First-principles data

formula	space group	functional	result	experiment
orthorhombic zirconium(IV) nitride	-	Boltzmann equation in r²SCAN	share of the lattice thermal conductivity that is tunnelling between modes in r2SCAN at 300 K 12.7 %; ratio of the best direction's lattice thermal conductivity to the worst's at 300 K by the Boltzmann equation in r2SCAN 2.66; lattice thermal conductivity in its worst direction at 300 K by the Boltzmann equation in r2SCAN 3.04 W/(m K); mean width of the phonons, as a share of their frequency, in r2SCAN at 300 K 2.3 %; mean lattice thermal conductivity at 300 K by the Boltzmann equation in r2SCAN 5.05 W/(m K)	-
ZnSnSb2	I-42d	r²SCAN+rVV10	density 5.72 g/cm³; energy above competing phases -41 meV/atom; cohesive energy 2.77 eV/atom	density 5.752 g/cm³ (chalcopyrite, X-ray)